[HSE06 ΔSCF on r2SCAN+rVV10 geometries] bare, unpassivated (-111) surface of the monoclinic polymorph of ZrO2, surface Zr atom (bonded to 6 O, and to Cl of the adsorbate; 1.3 Å below the adsorbate-free surface's top heavy atom) beside the adsorbed product of the step MoO2Cl2 → MoO2Cl* + Cl*, coverage = 0.75/nm2 (remark: its lab check passed, but had no case like this; its calibration, in a metal, may not carry over; the product may have lower forms; less sure for a transition metal in a compound): Zr 3d5/2 binding energy (referenced to the vacuum level of the adsorbate-free surface, calibrated to one measured line) = 186.81 eV